ordered NiSe1.5S0.5 (space group C2/m), free-standing 2D crystal, 1 layer; MS0 (remark: doubtful: it includes the strain energy of another functional's geometry); formation energy per atom -0.3 eV/atom
intermetallic Sr2Cu (space group Pnma); r2SCAN+SOC (remark: doubtful: it includes the strain energy of another functional's geometry); formation energy per atom 0.0 eV/atom
Ta3WAs4 (tantalum tungsten arsenide) (space group Cc); GGA-PBEsol; formation energy per atom -0.4 eV/atom
intermetallic VMoNi12In2 (space group I4/mmm); r2SCAN meta-GGA; formation energy per atom -0.1 eV/atom
Sr2Sn3O8 (strontium tin oxide) (space group C2/m); GGA-PBEsol; formation energy per atom -2.2 eV/atom
Sb2SSe2 (space group R-3m); PET-OMat-S+D3(BJ) (machine-learned potential); formation energy per atom -0.3 eV/atom
CoPdSi4 (cobalt palladium silicide) (space group R-3m); optB88-vdW (remark: doubtful: it includes the strain energy of another functional's geometry); formation energy per atom -0.2 eV/atom
U4B3C5 (space group Pmm2); SevenNet-0 (machine-learned potential); formation energy per atom -0.5 eV/atom
intermetallic PdNiSn4 (space group P2_1/c); BEEF-vdW (remark: doubtful: it includes the strain energy of another functional's geometry); formation energy per atom -0.1 eV/atom
intermetallic CoPt4Cu5 (space group P-1); HSE06 hybrid DFT (remark: doubtful: it includes the strain energy of another functional's geometry); formation energy per atom -0.2 eV/atom
intermetallic Nb4CoRh3 (space group Fmm2); GGA-PBEsol; formation energy per atom -0.3 eV/atom
Ni2BiSbO8 (space group Imm2); HSE06 hybrid DFT (remark: doubtful: it includes the strain energy of another functional's geometry); formation energy per atom -1.0 eV/atom
intermetallic ScCo2Mg (space group Cmcm); MACE-MPA-0 (machine-learned potential); formation energy per atom -0.1 eV/atom
LaIr4Ge6 (space group I-42m); GGA-PBEsol; formation energy per atom -0.5 eV/atom
VMoGe4 (vanadium molybdenum germanide) (space group Cmme); HSE06 hybrid DFT; formation energy per atom -0.2 eV/atom
CaPtGa2 (space group Cmcm); GGA-PBEsol; formation energy per atom -0.8 eV/atom
Mg2Zn3S3Te2 (space group R3m); GGA-PBEsol; formation energy per atom -0.8 eV/atom
HfFe4Ge2 (hafnium iron germanide) (space group P4_2/mnm); r2SCAN meta-GGA; formation energy per atom -0.2 eV/atom
Bi5Sb3S12 (space group Pm); PBEsol+D3(BJ) (remark: doubtful: it includes the strain energy of another functional's geometry); formation energy per atom -0.5 eV/atom
KAlTe2 (potassium aluminum telluride) (space group C2/c); GGA-PBEsol; formation energy per atom -0.7 eV/atom
HfSn2S3Se3 (space group R3); optPBE-vdW (remark: doubtful: it includes the strain energy of another functional's geometry); formation energy per atom -0.7 eV/atom
Ti3Ni4Ge2SnSi (space group Imm2); r2SCAN meta-GGA; formation energy per atom -0.6 eV/atom
Mg5Zn2O7 (magnesium zinc oxide) (space group Immm); GGA-PBEsol; formation energy per atom -2.4 eV/atom
BiSbV2O8 (space group I-4); r2SCAN meta-GGA; formation energy per atom -2.0 eV/atom
Ga2Al2TeSe5 (space group P1); PET-OMat-S (machine-learned potential); formation energy per atom -0.6 eV/atom
MgCd2Hg2S5 (space group I-4m2); r2SCAN meta-GGA; formation energy per atom -0.7 eV/atom
intermetallic Ca3Y (space group P4/nmm); HSE06 hybrid DFT (remark: doubtful: it includes the strain energy of another functional's geometry); formation energy per atom 0.0 eV/atom
Hf3VS4Se4 (space group Pm), sheet, 1 layer; rVV10; formation energy per atom -1.2 eV/atom
Ti3GaC (titanium gallium carbide) (space group Cmcm); r2SCAN meta-GGA; formation energy per atom -0.8 eV/atom
intermetallic Ti2Cu3Al (space group Cmmm); GGA-PBEsol; formation energy per atom -0.1 eV/atom
SrCaAl4Po8 (space group P422); GGA-PBEsol; formation energy per atom -0.5 eV/atom
TiSn3S2Se6 (space group Cm), free-standing 2D crystal, 1 layer; r2SCAN+D3(BJ); formation energy per atom -0.6 eV/atom